Task: estimate the HISS result for Al2 Mo1 (Cmcm, orthorhombic).
Answer: mean density of states in a window of roughly ±0.2 eV centred on EF 0.155 states/eV per atom